First-principles data

At the r2SCAN meta-GGA level, a Zn atom (bonded to 4 O; to 5 O without the defect; 2.42 Å from the defect) at interstitial H (charge -1; as H on metal; nearest metals Zn at 1.6 Å, In at 1.9 Å, Zn at 2.4 Å, Zn at 2.5 Å and Ga at 2.9 Å) in amorphous mixed oxide of indium, gallium and zinc in the atomic proportions 2:1:3 (remark: not checked against measurements; a learned potential made the glass; usually not the lowest form at this charge; without the cell's charged background, about 0.2 eV higher per unit of positive charge; with the core hole its sign may differ) shows an initial-state Zn 1s binding-energy shift (relative to its element's mean in the defect-free film) of -0.18 eV and an initial-state Zn 1s binding-energy shift (relative to the same atom without the defect) of 0.40 eV.